Simulation summary

## Si-substituted BP (F-43m, B-site dopant fraction 3.12%, dopant concentration 1.3×10²¹ cm⁻³), periodically doped with neutral impurities, r2SCAN cell parameters from before doping, excluding SOC
LAK on r2SCAN geometries results
remark: not checked against measurements
ε<sub>F</sub> − ε<sub>c</sub> for the undoped host with a jellium background at matched electron concentration: 0.297 eV

## reaction Co(Me-amd)2* → Co(CH3NC(CH3)NCH2)(Me-amd)* + H* on Co/Si-terminated CoSi(100) precovered with 6.4 Cl per nm², 1.56 nm² cell, Me-amd: N,N'-dimethylacetamidinate
r2SCAN+rVV10//rev-vdW-DF2 results
remark: the same calculation in rev-vdW-DF2 missed its lab check on clean surfaces' barriers; the barrier may be far too high, as the path may not begin at the reactant's lowest pose; the surface itself rearranges; the layer rearranges into a higher form than its reference, and a lower one may exist; the barrier may be too low, as DFT didn't follow the whole path; the clean surface was searched harder than the layer; the slab's lower magnetic state isn't used; may be bound too weakly, as this method favours another spin
TS energy shift, covered minus clean surface, gas-referenced: 2.39 eV

## amorphous Si<sub>3</sub>N<sub>4</sub> surface bearing 4.3 F nm⁻² and 4.3 NH nm⁻², C atom (bonded to 3 H and O) of intact adsorbed MeOH, θ = 0.86 nm⁻²
r2SCAN+rVV10 results
remark: one small patch, and a learned potential made the glass; the surface is metastable, as it has a lower form
C–H bond length: 1.09 Å
C–O bond length: 1.44 Å
Δz above the uppermost heavy atom of the adsorbate-free surface: 1.2 Å

## amorphous Ga-Zn oxide (Ga:Zn = 1:1), O atom (bonded to 2 Ga and 1 Zn; 3.31 Å from the defect) at interstitial H (charge -1; as a hydroxyl; nearest metals Zn at 2.4 Å, Zn at 2.5 Å, Ga at 2.6 Å, Ga at 2.8 Å and Zn at 3.0 Å)
r²SCAN results
remark: such values missed their lab check; a learned potential made the glass; metals trap two of the electrons; includes a lasting rearrangement of the glass
electric quadrupole coupling constant C_Q of the O-17 nucleus: 4.77 MHz
η<sub>Q</sub>: 0.60

## polar orthorhombic hafnium(IV) oxide [Pca2<sub>1</sub>, No. 29], W substituting for Hf, charge -3, spin 1/2, about C1 symmetry, nucleus: O with 1 W at 2.03 Å and 3 Hf at 2.04 to 2.86 Å, 2.03 Å from the atom with the most spin
HSE06 results
remark: the electron may be partly the host's own
smallest-magnitude principal value of the ¹⁷O hyperfine tensor: 6.33 MHz
principal component of A(¹⁷O) with the second-largest magnitude: 9.69 MHz
principal component of A(¹⁷O) with the largest absolute value: -12.5 MHz
core spin-polarisation contribution to A<sub>iso</sub>(¹⁷O): 3.55 MHz

## adsorbate-free W(100), one impact of a neutral 8 eV He atom, perpendicular impact on a slab at 0 K, lateral offsets of 1.87 Å from an uppermost W and 0.60 Å from W lying 1.5 Å below the top, depth positive below the highest host atom
r2SCAN molecular dynamics results
remark: one trajectory, not a mean
slab KE at t = 21.7 fs: 0.13 eV
slab KE at t = 27.3 fs: 0.37 eV
slab KE at t = 37.7 fs: 0.53 eV
slab KE at t = 45.8 fs: 0.47 eV
slab KE at t = 49.5 fs: 0.42 eV
slab KE at t = 56.5 fs: 0.30 eV

## aqueous conversion of [Au(SO4)2(H2O)2]⁻ (square planar, singlet, ligand bound by 2 sulfuryl O) to [Au(HSO4)(SO4)(OH)(H2O)]⁻ (square planar, singlet, ligand bound by 2 sulfuryl O, protonated at sulfuryl O), balanced by liquid water; ligand, in any protonation state: sulfate
r2SCAN-D4/SMD//B3LYP-D4 with no outer waters results
remark: not checked against measurements
standard Gibbs energy change at 25 °C: 3.9 kJ mol⁻¹

## CHCHCHCHCCH adsorbed on Hf/N-terminated HfN(100)
rev-vdW-DF2 results
remark: this method missed its lab check
formation energy (reference species: CH<sub>4</sub>(g), H<sub>2</sub>(g)): 6.61 eV

## the aqueous conversion of [Ba(C3H3O4)(H2O)8]⁺ (capped square antiprismatic, singlet, ligand bound by 1 carboxyl O, protonated at carboxyl O) to [Ba(C3H3O4)(H2O)6]⁺ (dodecahedral, singlet, ligand bound by 2 carboxyl O, protonated at carboxyl O), balanced by liquid water; ligand, in any protonation state: malonate
LC-ωPBE-D3(BJ)/SMD//B3LYP-D4 with no outer waters results
remark: not checked against measurements
standard Gibbs energy change at 25 °C: -23.1 kJ mol⁻¹

## beta-gallium sesquioxide [C2/m, No. 12], defect pair of Be substituting for Ga and Li substituting for Ga, charge -2, spin 1/2, on the Ga site with 4 O at a mean 1.84 Å and the Ga site with 6 O at a mean 2.00 Å, about C1 symmetry, nucleus: Ga with 4 O at 1.81 to 1.86 Å, 3.37 Å from the atom with the most spin
HSE06 results
remark: the isotropic part lacks core polarization
isotropic hf interaction constant a of ⁶⁹Ga: -6.60 MHz
dipolar hyperfine coupling T(⁶⁹Ga) (A∥ = A<sub>iso</sub> + 2T): 0.45 MHz

## IrAl(110)/O-terminated α-quartz SiO<sub>2</sub>(0001) coincidence interface with Ti substituted on Al sites, solute substitution for Al at a distance of 0.8 Å from the interface plane, one solute per 1.27 nm², 10:6 surface-cell coincidence, 0° rotation, strain on SiO<sub>2</sub> 1.4% and -0.6%
r²SCAN results
remark: not checked against measurements; an idealized interface, with no sites tried inside the SiO2; the partner has distorted; the host has moments that may be an artifact
bulk-to-segregation-site energy difference for the solute, substitutional in bulk IrAl as reference (negative = exothermic segregation): -0.76 eV

## chlorine substituting for oxygen in amorphous indium gallium zinc oxide (In:Ga:Zn = 4:2:3)
HSE06 results
remark: a learned potential made the glass; not checked against measurements; a lower hop is often missed; one hop doesn't show how mobile it is
σ(E<sub>m</sub>,min) over sites, Cl single hop, q = +1: 0.52 eV

## HfCp(NMe2)3 adsorbed on bare Pd(111), coverage 0.95 per nm², intact
r2SCAN+rVV10 results
adsorption-induced deformation energy of the surface: 0.39 eV
distortion energy of the adsorbate, E<sub>dist</sub>,ads: 1.60 eV
interaction term of the adsorption energy, with adsorbate and surface in their deformed geometries: -4.93 eV
non-local dispersion part of the adsorption energy: -1.46 eV

## clean rutile SnO<sub>2</sub>(110) surface, etch step Br2(g) → Br (on 1 O) + Br (on 1 Sn) (Br2 breaking its Br-Br bond), cell area 1.29 nm²
r2SCAN+rVV10 results
remark: may be too low, as electrons may enter the slab's coarsely sampled conduction band; sensitive to the slab's thickness
scissile Br–Br bond length in the transition-state geometry: 3.05 Å

## cleavage of EtCp from Al(CH<sub>3</sub>CH(CH<sub>2</sub>)CH<sub>3</sub>)2(EtCp)*, giving adsorbed Al(CH<sub>3</sub>CH(CH<sub>2</sub>)CH<sub>3</sub>)2* and EtCp*, on Al/Ir-terminated IrAl(110)
harmonic transition-state theory on rev-vdW-DF2 results
remark: this method missed its lab check on barriers; an adsorbate's ring lies on the surface, and has nearly left its metal; no saddle was found on the path
log10(k<sub>f</sub>/s⁻¹) at 200 °C: 8.6
log10(k<sub>f</sub>/s⁻¹) at 300 °C: 9.8
log10(k<sub>f</sub>/s⁻¹) at 400 °C: 10.5

## monoclinic ZrO2 [P21/c], Hf on Zr's site next to Y on Zr's site, charge -1
r²SCAN results
remark: such values missed their lab check
O 1s binding energy shift from the defect-free crystal in the initial-state approximation, for one atom 3.0 Å from the defect centre (lower value of 2 site types at this distance): -0.37 eV
O 1s BE shift vs. defect-free bulk in the initial-state approximation (single atom 3.0 Å from the defect centre, higher-valued of 2 environments at this distance): -0.18 eV
initial-state O 1s core-level shift ΔE<sub>B</sub> with respect to the perfect crystal for the atom at 3.3 Å from the defect centre: -0.53 eV
initial-state O 1s core-level shift ΔE<sub>B</sub> with respect to the perfect crystal for the atom at 3.9 Å from the defect centre: -0.20 eV
oxygen 1s initial-state chemical shift in binding energy, referenced to the perfect lattice and averaged over the 2 atoms in the lower-valued of 2 distinct sets lying 4.0 Å from the centre of the defect: -0.40 eV
O 1s BE shift vs. defect-free bulk in the initial-state approximation (single atom 4.0 Å from the defect centre, higher-valued of 2 environments at this distance): -0.14 eV

## O vacancy with 2 N in place of 2 O beside it near the interface of amorphous Al2O3 on monolayer MoS2, a-Al<sub>2</sub>O<sub>3</sub> side of interface 1, d = 1.5 Å
r2SCAN+rVV10 results
remark: one site in one model; a metastable level in HSE06; includes a wider rearrangement of the stack; the same calculation in HSE06 missed its lab check
+2/+1 transition energy above the valence-band top of single-layer MoS<sub>2</sub>: 0.08 eV

## bare Al(111), F atom (in F4W; bonded to W) of the adsorbed product of the step WF5* → WF4* + F* (earlier: WF6 dissociates at its bond to F), coverage 0.91 per nm²
r2SCAN on r2SCAN+rVV10 geometries results
remark: not fully relaxed in its magnetic state; may be in another magnetic state; the product may have lower forms
ground-state Bader charge of F: -0.65 e
Bader atomic charge q(F) in the core-hole final state, hole charge counted: 0.00 e
screening electrons gained by the adsorbate with the core hole (Bader count, which overstates charge transfer): 0.72

## surface reaction HCOOH* → HCO* + OH* on Mo(321) precovered with 2.4 (Cp)/nm², supercell area of 1.67 nm²
optB88-vdW//rev-vdW-DF2 results
remark: the same calculation in rev-vdW-DF2 missed its lab check on clean surfaces' barriers; the layer has a lower arrangement that the search missed; any barrier to entering the layer is left out
transition-state level on the energy profile, with the gas-phase reactant as zero: -1.65 eV

## bond scission of adsorbed CH<sub>3</sub>C(CH)(CH<sub>2</sub>)NH<sub>2</sub> that gives CH<sub>3</sub>C(C)(CH<sub>2</sub>)NH<sub>2</sub>* and H* on platinum (111)
rev-vdW-DF2 results
remark: this method missed its lab check
activation energy (E<sub>a</sub>) relative to the adsorbed reactant state: 0.72 eV

## layered hexagonal (held flat) AlN with Ca on 8.33% of the cation sites and Hf on 8.33% of the cation sites, clamped to the wurtzite phase's (0001) plane at -3% biaxial strain, one quasi-random Al40Ca4Hf4N48 cell
LDA results
remark: the same calculation in HSE06 missed its lab check
calculated bandgap energy (counting any defect levels): 2.02 eV

## gaseous Co(MeCp)(chd)⁻, doublet, anion of: (1,3-cyclohexadiene)(methylcyclopentadienyl)cobalt
ωB97X-D3(BJ) results
zero point energy (ZPE): 6.334 eV

## amorphous In-Ga oxide (In:Ga = 3:1), O atom (bonded to 3 In; 2.82 Å from the defect) at interstitial H (charge -1; as H on metal; nearest metals In at 1.8 Å, In at 2.1 Å, In at 2.8 Å, In at 2.9 Å and In at 3.5 Å)
r²SCAN results
remark: not checked against measurements; a learned potential made the glass; usually not the lowest form at this charge; without the cell's charged background, about 0.2 eV higher per unit of positive charge; with the core hole its sign may differ
initial-state ΔBE(O 1s) vs. the O mean in the defect-free film: -0.13 eV
initial-state contribution to the O 1s binding energy shift, referenced to the same atom with no defect present: -0.07 eV

## reaction SiH4* → SiH3* + H* on Si-terminated tetragonal MoSi2(112) precovered with 3.6 (Cp) per nm², supercell area of 1.65 nm²
r2SCAN+rVV10//rev-vdW-DF2 results
remark: the same calculation in rev-vdW-DF2 missed its lab check on clean surfaces' barriers; the barrier may be too high, as the path starts above the reactants' lowest state; the layer rearranges into a higher form than its reference, and a lower one may exist; the search may have missed a lower arrangement of the layer
activation energy (E<sub>a</sub>) relative to the adsorbed reactant state: 1.06 eV
transition-state level on the energy profile, with the gas-phase reactant as zero: 0.83 eV